r²SCAN+rVV10 gives LaGeI [P3̄m1, No. 164] a shear modulus of 11.3 GPa, a Young's modulus of 29.8 GPa, a Poisson coefficient of 0.32, a density of 5.78 g cm⁻³, a bulk modulus of elasticity of 26.2 GPa and a universal anisotropic index of 1.6.
r2SCAN gives Sc₃Ni₄Ge₄ [Immm, No. 71] a shear modulus of 85.7 GPa, a Young's modulus of 213 GPa, a Poisson coefficient of 0.25, a density of 6.68 g cm⁻³, a bulk modulus of elasticity of 140 GPa and a universal anisotropic index of 0.05.
r2SCAN predicts that MoMnRh₂ [I4/mmm, No. 139] has a shear modulus of 104 GPa, a Young's modulus of 270 GPa, a Poisson coefficient of 0.29, a density of 10.5 g cm⁻³, a bulk modulus of elasticity of 217 GPa and a universal anisotropic index of 0.94.
r2SCAN gives Sr₂Ag₃ZnGa₄ [P4̄m2, No. 115] a shear modulus of 24.3 GPa, a Young's modulus of 64.5 GPa, a Poisson coefficient of 0.33, a density of 6.52 g cm⁻³, a bulk modulus of elasticity of 61.2 GPa and a universal anisotropic index of 0.41.